DFT results

Co (0001), bare, tetrakis(dimethylamido)hafnium adsorbed on a full inhibitor layer of butylphosphonic acid (bound by BuPO3H2 → PC4H10O3* + ½ H2; 5.4 per nm²), less one molecule per cell,, surface cell area 1.47 nm² / r²SCAN+rVV10 / d_min(Hf_molecule–H_inhibitor) 3.22 angstrom / elevation of the precursor's Hf above the highest non-hydrogen atom of the undisturbed layer 2.5 angstrom / net charge of the adsorbed molecule by Bader charge analysis 0.02 e
bare TiN(100) surface, reaction Mo(cht)(CO)3 → Mo(cht)(CO)2* + CO* (Mo(cht)(CO)3 = tricarbonyl(cycloheptatriene)molybdenum) at a full inhibitor layer of aniline (bound by aniline → C6H6N* + ½ H2; 4.5 per nm²), 1.78 nm² periodic slab, gas held at 10 Pa / transition-state theory on optB88-vdW//r²SCAN+rVV10 (remark: not checked against measurements; from a constrained structure, not a true saddle; the inhibitors move aside, over an unknown barrier; with estimated vibrations) / base-10 logarithm of the unimolecular rate constant from the adsorbed state in s⁻¹ at 250 °C -34.7
fully H-covered 4H-SiC(0001) with one adatom on each top Si site, reaction Si-H* + Hf(NEtMe)4 → Si-Hf(NEtMe)3* + HNEtMe (Hf(NEtMe)4 = tetrakis(ethylmethylamido)hafnium), surface cell area 1.56 nm² / r²SCAN+rVV10 (remark: on the hexagonally stacked one of this polytype's two terraces) / final-state (FS) bond length of the new Hf–Si bond 2.93 angstrom
W native oxide, modeled as a-WO3 with 4.1 OH/nm², reaction C2H3O2* + H2 → AcOH + H* at a full inhibitor layer of acetic acid (bound by AcOH + OH* → C2H3O2* + H2O; 3.4 per nm²), surface cell area 1.46 nm² / HSE06-D3(BJ)//r²SCAN+rVV10 (remark: r2SCAN+rVV10 missed its lab check on layers' densities and losses; one patch of a glass that a learned potential made; other bonds change too; the reference surface relaxed to a lower form) / overall energy change of reaction from isolated reactants to isolated products 0.57 eV
Ru (0001), bare, reaction Hf(NMe2)4 → C8H23HfN4* + H* (by C-H scission; Hf(NMe2)4 = tetrakis(dimethylamido)hafnium) at a full inhibitor layer of octylphosphonic acid (bound by OctPO3H2 → PC8H18O3* + ½ H2; 5.7 per nm²), less one molecule per cell,, 1.57 nm² periodic slab, gas held at 10 Pa / transition-state theory on r²SCAN+rVV10 (remark: not checked against measurements; from a constrained structure, not a true saddle; the final products' energy is unknown; the reference layer relaxed to a lower form; with estimated vibrations) / log10 of the net turnover frequency in s⁻¹ at 150 °C, neglecting competing reactions -71.2 / log10 of the net turnover frequency in s⁻¹ at 250 °C, neglecting competing reactions -58.9 / log10 of the net turnover frequency in s⁻¹ at 350 °C, neglecting competing reactions -50.5
amorphous Al2O3 with 7.2 OH per nm², reaction O-[C6H12BO2]* + MoO2Cl2 → O-MoO2Cl* + [C6H12BO2]Cl at a full inhibitor layer of pinacolborane (bound by HBpin + H* → BC6H12O2* + H2; 2.7 per nm²), 1.11 nm² cell, gas at 10 Pa / transition-state theory on rev-vdW-DF2//r²SCAN+rVV10 (remark: not checked against measurements; an unconfirmed saddle; one patch of a glass that a learned potential made; the slab has a lower form; with estimated vibrations) / kB T² d ln k/dT for the reaction from the adsorbed state at 400 °C 0.90 eV / base-10 logarithm of the unimolecular rate constant from the adsorbed state in s⁻¹ at 400 °C 4.8 / decadic logarithm of the reverse reaction rate constant, k in s⁻¹, at 400 °C 10.8 / base-10 logarithm of the reactive sticking coefficient, 400 °C -9.0
Si(110), with one H on each top Si atom, reaction Si3H8 → SiH(SiH3)2* + H* (opening one of the surface's Si-Si bonds), 1.25 nm² cell / r²SCAN+rVV10 / Si-Si separation at the saddle point (bond formed in the reaction) 2.48 angstrom / H–Si separation at the saddle point for the bond that forms 1.79 angstrom / Si–H separation at the saddle point for the bond that breaks 1.97 angstrom / transition-state distance of the cleaved Si-Si bond 2.51 angstrom / TS imaginary frequency (lower bound) 621 cm^-1
amorphous SiO2 with 4.1 OH per 100 Å² of surface, (1,3-cyclohexadiene)(methylcyclopentadienyl)iridium adsorbed on a full inhibitor layer of (dimethylamino)trimethylsilane (bound by SiMe3(NMe2) + H* → SiC3H9* + C2H7N; 2.8 per nm²), 1.45 nm² periodic slab, gas held at 10 Pa / transition-state theory on ωB97M-V//r²SCAN+rVV10 (remark: not checked against measurements; one patch of a glass that a learned potential made; the slab has a lower form; with estimated vibrations) / lg θeq for molecular adsorption at 250 °C, with no reactions considered -7.9
amorphous HfO2 with 6.7 OH per 100 Å² of surface, reaction O-H* + ZnEt2 → O-ZnEt* + C2H6 (ZnEt2 = diethylzinc) at a full inhibitor layer of aniline (bound by aniline + OH* → C6H6N* + H2O; 4.2 per nm²), less one molecule per cell,, surface cell area 1.19 nm² / r²SCAN+rVV10 (remark: one patch of a glass that a learned potential made) / QTAIM charge of the reacting H atom at the transition state 0.46 e / QTAIM charge of the reacting Zn atom at the transition state 0.94 e / QTAIM charge of the reacting C atom at the transition state -0.40 e
model of the native oxide film on cobalt, wurtzite CoO(0001) with bridging OH at a surface density of 5.7 nm⁻², MoCl5 adsorbed on a full inhibitor layer of butylphosphonic acid (bound by BuPO3H2 → PC4H10O3* + H*; 2.8 per nm²), less one molecule per cell,, surface cell area 1.40 nm² / r²SCAN+rVV10 (remark: its electronic state is in doubt) / d_min(Cl_molecule–H_inhibitor) 1.89 angstrom / shortest Cl–Co distance between the molecule and the surface (Cl in the molecule, Co in the surface) 2.32 angstrom / shortest Mo–O distance between the molecule and the surface (Mo in the molecule, O in the surface) 2.04 angstrom / elevation of the precursor's Mo above the highest non-hydrogen atom of the undisturbed layer -3.0 angstrom / net charge of the adsorbed molecule by Bader charge analysis -0.94 e
Si0.5Ge0.5(100)-(2×1) with the dangling bond of each dimer atom saturated by one H, reaction Si-H* + HfCp(NMe2)3 → Si-Hf(C5H5)(NMe2)2* + HNMe2 (HfCp(NMe2)3 = (cyclopentadienyl)tris(dimethylamido)hafnium), 1.22 nm² periodic slab, gas held at 10 Pa / transition-state theory on ωB97M-V//r²SCAN+rVV10 (remark: r2SCAN+rVV10 missed its lab check on sticking probabilities; one random arrangement of the alloy; with estimated vibrations) / log10 of the net turnover frequency in s⁻¹ at 150 °C, neglecting competing reactions -3.0 / log10 of the net turnover frequency in s⁻¹ at 250 °C, neglecting competing reactions -2.9 / log10 of the net turnover frequency in s⁻¹ at 350 °C, neglecting competing reactions -2.8 / log10 of the net turnover frequency in s⁻¹ at 450 °C, neglecting competing reactions -2.7
TiN(111), with a full layer of NH in the places of the next N versus amorphous SiO2 with 4.1 OH per nm², initial uptake of MoOCl4 with no inhibitor, precursor at 10 Pa / transition-state theory on rev-vdW-DF2//r²SCAN+rVV10 (no better than guessing on published processes) (remark: this method missed its lab check on sticking probabilities; first steps on ideal surfaces, not a film's selectivity; one patch of a glass that a learned potential made; the limits are for a further step that takes 1 s or no time; the slab has a lower form; this approach missed its lab check on selectivity; uptake on NH-covered TiN may be too high) / lower limit of log10 of the uptake rate on NH-covered TiN over that on SiO2 (550 °C) 1.4 / upper limit of log10 of the uptake rate on NH-covered TiN over that on SiO2 (550 °C) 3.2